r2SCAN+rVV10 predicts that BaAl$_2$Se$_4$ (I4/m) has a zz component of the Ba electric-field-gradient tensor in its principal axis system of 14.1 ×10²¹ V/m², a quadrupole asymmetry parameter for barium of 0.00, a Ba quadrupolar coupling constant C$_Q$ (absolute value) of 80.3 MHz, a highest NQR transition frequency for Ba of 40.2 MHz, a zz component of the Al electric-field-gradient tensor in its principal axis system of -0.40 ×10²¹ V/m² and a quadrupole asymmetry parameter for aluminum of 0.00.

r2SCAN+U predicts that FeHPO$_4$ (Pnma) has a zz component of the Fe electric-field-gradient tensor in its principal axis system of 7.50 ×10²¹ V/m², a quadrupole asymmetry parameter for iron of 0.45, a zz component of the H electric-field-gradient tensor in its principal axis system of 0.39 ×10²¹ V/m², a quadrupole asymmetry parameter for hydrogen of 0.96, a H quadrupolar coupling constant C$_Q$ (absolute value) of 0.027 MHz and a highest NQR transition frequency for H of 0.027 MHz.